HSE06-D3(BJ)//r²SCAN+rVV10 predicts that the reaction PCl3 → PCl2(HO)* + Cl* (in which its P-Cl bond parts, with what it took from the surface in brackets) on amorphous Al2O3 with 7.2 OH per nm² (1.11 nm² cell) (remark: not checked against measurements; a product has no bond to the surface, and might desorb; one patch of a glass that a learned potential made; the slab has a lower form) has a reaction energy before product desorption, relative to the separated reactants, with the surface annealed of -1.42 eV.

optB88-vdW//rev-vdW-DF2 gives the surface reaction cyclo[BBB](ads) → BBB(ads) on Ir(211) (remark: not checked against measurements) a ΔrE for separately adsorbed species of -0.73 eV.

RPBE//rev-vdW-DF2 gives the reaction Ru(dmpd)2* + H* → Ru(dmpd)* + Hdmpd* on Ru(0001) (Hdmpd: 2,4-dimethyl-1,3-pentadiene, dmpd: 2,4-dimethylpentadienyl) (remark: this method puts whole depositions too far uphill) a ΔrE for separately adsorbed species of -1.65 eV.

RPBE//rev-vdW-DF2 predicts that the elementary step Al(N(CH3)2)(C2H5)2* → N(CH3)2* + Al(C2H5)2* on Al3Ta(110) with Al termination (remark: this method puts whole depositions too far uphill) has a ΔrE for separately adsorbed species of 0.03 eV.

r²SCAN+rVV10 gives the reaction MoO2Cl2 → MoO2Cl* + Cl* at a full inhibitor layer of benzotriazole (bound by benzotriazole → C6H5N3*; 2.0 per nm²) on Mo(110) (clean surface) (in-plane cell area 1.54 nm²) (remark: not checked against measurements; the inhibitors move aside, over an unknown barrier) an energy change of reaction from isolated reactants to adsorbed products of -2.95 eV.

HSE06-D3(BJ)//r²SCAN+rVV10 predicts that the reaction O-Hf(C5H5)(NMe2)2* + H → O-Hf(C5H5)(NMe2)* + HNMe2 (ligand's removal by a hydrogen atom; following O-H* + HfCp(NMe2)3 → O-Hf(C5H5)(NMe2)2* + HNMe2; the grafted Hf is bonded to one O of the surface) on α-cristobalite SiO2(101) with 4.9 Q3 silanols (single Si-OH) per nm² (in-plane supercell area 1.63 nm²) (remark: not checked against measurements) has an overall reaction energy at the best site found, separated reactants to separated products of -0.26 eV.

rev-vdW-DF2 predicts that the bond scission of adsorbed AlH2Br that gives AlHBr* and H* on tungsten (110) (remark: this method puts whole depositions too far uphill) has a ΔrE for separately adsorbed species of -0.19 eV.

RPBE//rev-vdW-DF2 gives the elementary step NHNH* → NHN* + H* at the N/Ti-terminated (100) surface of TiN (remark: not checked against measurements) a ΔrE for separately adsorbed species of 0.88 eV.

optB88-vdW//rev-vdW-DF2 predicts that the decomposition step of surface-bound cyclic CCHCHCHCH to cyclic CCCHCHCH plus adsorbed H on Co/Si-terminated CoSi(100) (remark: not checked against measurements) has a ΔrE for separately adsorbed species of 0.70 eV.

ωB97M-V//r²SCAN+rVV10 predicts that the reaction OH* + BuCCH → C6H9* + H2O (BuCCH = 1-hexyne) on amorphous HfO2 surface bearing 6.7 OH groups per nm² (in-plane cell area 1.19 nm²) (remark: not checked against measurements; one patch of a glass that a learned potential made) has an energy change of reaction from isolated reactants to adsorbed products of -0.43 eV, a ΔE, separated reactants → separated products of 0.50 eV and an E_des of the gaseous product of 0.93 eV.

rev-vdW-DF2 predicts that the elementary step CH3CH(CH3)NCCH2* → CH3C(CH3)NCCH2* + H* at the Ni/Si-terminated (111) surface of NiSi (remark: not checked against measurements) has a ΔrE for separately adsorbed species of 0.06 eV.

rev-vdW-DF2 predicts that Rh–CF3C(O)CC(CF3)O bond cleavage in Rh(CF3C(O)CC(CF3)O)(CO)2*, yielding Rh(CO)2* and CF3C(O)CC(CF3)O*, on Rh(111) (remark: this method puts whole depositions too far uphill) has a ΔrE for separately adsorbed species of 0.03 eV.